DFT results

## bare Mo(110), reaction [C4H10O3P]* + Mo(cht)(CO)3 → [C4H10O3P]Mo(cht)(CO)2* + CO (Mo(cht)(CO)3 = tricarbonyl(cycloheptatriene)molybdenum) at a full inhibitor layer of butylphosphonic acid (bound by BuPO3H2 → PC4H10O3* + ½ H2; 5.9 per nm²), 1.54 nm² cell, gas at 10 Pa
transition-state theory on rev-vdW-DF2//r²SCAN+rVV10 results
remark: not checked against measurements; from a constrained structure, not a true saddle; with estimated vibrations
log10(k/s⁻¹) from the adsorbed state at 250 °C: -59.1

## MeOH adsorbed on bare wurtzite ZnO(10-10), not dissociated, surface concentration 0.75E14 cm-2
ωB97M-V//r²SCAN+rVV10 results
adsorption energy E$_{ads}$ (negative = exothermic): -1.39 eV

## rock-salt titanium(III) nitride in Fm$\bar{3}$m, #225, Ga$_{\mathrm{Ti}}$ defect
RPBE results
remark: not checked against measurements
principal value of the isotropic elastic dipole tensor, P (positive = expansive): 1.8 eV

## diamond cubic Si in Fd-3m, Ga on Si's site next to interstitial Li, charge 0, atom: Ga with 4 Si at 2.34 to 2.44 Å and 1 Li at 2.39 Å, part of the defect
r²SCAN ΔSCF results
remark: such values missed their lab check, which had only other elements; one k-point can split like atoms by about 0.3 eV
Ga 2p BE shift referenced to the gallium-on-silicon defect with charge -1: 0.58 eV
initial-state term of ΔE$_{B}$(Ga 2p) (reference: Ga on the Si site, defect charge -1): 0.58 eV
Ga 2p XPS shift due to final-state effects (referenced to gallium substituting for silicon in the -1 charge state): 0.00 eV